In8Te2Se5S, isolated sheet, -3% in-plane uniaxial strain perpendicular to the shortest lattice vector by PBE+D3(BJ) -> hole eff. mass (directional harmonic avg.) 0.586 m_e
AlGa3O6 (Cm), under uniaxial strain of +2% in the [010] direction by GFN1-xTB (tight binding) -> energy relative to the unstrained structure 1.776 meV atom⁻¹, σ (uniaxial, tension positive) 2.499 GPa
Al2NP (P4/mmm) by PET-MAD-S 1.6 (machine-learned potential) -> elastic constant C44 121.1 GPa
FeTe (P4/nmm), on the lattice of FeSe by LDA -> net magnetic moment μ 0.91 μ_B/atom